DFT results

Compound	Space group	Case	Functional	Result
CsIO3	Pmn21	-	DFT-HSE06	ε_inf 3.07; refractive index n 1.75; optical anisotropy Δn 0.074; reflectance R (hν < Eg) 0.075; electronic polarizability 10.0 Å³ per formula unit
trigonal HfRh2Ba3O9	P-3m1	-	DFT-r2SCAN	single-axis rms displacement u_rms (Ba, 298 K) 0.073 Å; single-axis rms displacement u_rms (Rh, 298 K) 0.049 Å; single-axis rms displacement u_rms (Hf, 298 K) 0.053 Å; single-axis rms displacement u_rms (O, 298 K) 0.089 Å
triclinic CrAl3Ca4SiBO14	P1	-	r2SCAN+U and HSE06	maximum longitudinal piezoelectric stress coefficient 0.71 C/m²; piezoelectric coefficient d33 maximized over crystal orientation 8.2 pC/N; maximum shear piezoelectric coefficient d 16.0 pC/N; absolute value of the hydrostatic piezoelectric charge coefficient 2.7 pC/N; maximum longitudinal piezoelectric voltage coefficient 84.4 mV m/N; maximum k_t² 3.3 %
cubic Be5Pt	F-43m	conduction electrons	HSE06 + SOC	900 K Seebeck coefficient when doped to 1e+18 carriers per cubic centimeter 124 μV K⁻¹; 900 K Seebeck coefficient when doped to 1e+19 carriers per cubic centimeter 91 μV K⁻¹; 900 K Seebeck coefficient when doped to 1e+20 carriers per cubic centimeter -182 μV K⁻¹; 900 K Seebeck coefficient when doped to 1e+21 carriers per cubic centimeter -167 μV K⁻¹